DFT results

At the DFT (LDA) level, the FeCo2Pd2 (100) surface (space group C2/m) (10.9 Å slab) shows an E_vac − EF of 4.97 eV.
According to DFT-PBE, the pyrite-type palladium diarsenide (001) surface (11.9 Å slab) (remark: doubtful) has a near-Fermi-level density of states (DOS, window half-width ≈ 0.2 eV) of 0.228 states/eV per atom.